First-principles data

VMoCr14 (Cmmm) by r2SCAN meta-GGA => net spin moment 0.01 μB/atom
Cu4ZrSe4 (I-42m) by r2SCAN meta-GGA => formation energy -0.59 eV atom⁻¹